{"compound": "Li on GaAs(110)", "method": "r²SCAN with HSE06 band edges", "remark": "this method failed a lab check: a barrier's change between two contacts on one III–V crystal; this method failed a lab check: a barrier's change between two nitrides or other such compounds on Si or Ge", "n-SBH [eV]": 0.500, "p-SBH [eV]": 0.725}
{"compound": "P-6m2 NbN(10-10) on P21/c Ag2SiS3(001)", "method": "r²SCAN+rVV10 with HSE06 band edges", "remark": "this method failed a lab check: a barrier's change between two metals on one substrate", "n-SBH [eV]": 1.94, "p-SBH [eV]": 0.564}
{"compound": "TiAl/In2AsP(110) interface", "method": "r²SCAN with HSE06 band edges", "remark": "this method failed a lab check: a barrier's change between two contacts on one III–V crystal; this method failed a lab check: a barrier's change between two nitrides or other such compounds on Si or Ge", "n-SBH [eV]": -0.107, "p-SBH [eV]": 0.858}
{"compound": "P63/mmc AuSn(10-11) on P21/m V2O5(001)", "method": "r²SCAN+rVV10 with HSE06 band edges", "remark": "this method failed a lab check: a barrier's change between two metals on one substrate", "n-SBH [eV]": 0.315, "p-SBH [eV]": 2.52}
{"compound": "orthorhombic Sb2S3(100) contacted by hexagonal Ti2AlC(0001)", "method": "r²SCAN+rVV10 with HSE06 band edges", "remark": "this method failed a lab check: a barrier's change between two metals on one substrate", "n-SBH [eV]": 0.668, "p-SBH [eV]": 1.12}
{"compound": "Rh(111) on corundum-type Al2O3(0001)", "method": "r²SCAN+rVV10 with HSE06 band edges", "n-SBH [eV]": 5.54}
{"compound": "RhGe/Ge(110) interface", "method": "r²SCAN with HSE06 band edges", "n-SBH [eV]": 0.642, "p-SBH [eV]": 0.0109}
{"compound": "orthorhombic Bi2S3(100) contacted by cubic Co2MnSi(110)", "method": "r²SCAN+rVV10 with HSE06 band edges", "remark": "this method failed a lab check: a barrier's change between two metals on one substrate", "n-SBH [eV]": 0.0387, "p-SBH [eV]": 1.59}